DFT results

When interstitial H (H<sub>i</sub>) in KNdS<sub>2</sub> in R-3m is calculated with HSE (remark: 4f levels left out), the (+/-) level relative to the valence band maximum is 2.13 eV and the (+/-) level's depth below the conduction band minimum is 1.00 eV.